Calculated properties

r2SCAN gives H hopping between interstitial positions in ditantalum nitride (#162) (remark: not checked against measurements; reaching this path from the most stable site may cost more) a migration barrier for 3D diffusion without ZPE correction of 0.84 eV and an Em (3D diffusion, with ZPE) of 0.94 eV.